DFT results

compound & space group & system & method & remark & result \\
\hline
tetragonal HfV$_2$H$_4$ & I4$_1$/a, #88 & - & PET-MAD-S 1.6 (machine-learned potential) & - & energy of formation -0.29 eV/atom \\
Janus SnSSe & - & 2D sheet, 2 ML & r2SCAN+rVV10 & doubtful & electron affinity 5.11 eV \\
CoTi & - & slab cut parallel to the (110) plane, roughly 8 Å in thickness, outermost Ti sites occupied by Ga & DFT-LDA & - & net moment 0.00 μB/atom \\
(101) InTe-I surface & - & 11.0 Å thin film & DFT-LDA & - & ionization energy 4.93 eV \\